With DFT (r2SCAN), we obtain for an In dopant on a Si site in zinc-blende Ge$_{0.5}$Si$_{0.5}$ (F$\bar{4}$3m) (ordered host, defect in charge state -1) a distance from In to Ge (the 4 nearest Ge) of 2.55 Å and a stretching force constant between In and Ge (the 4 nearest Ge) of 7.4 eV/Å².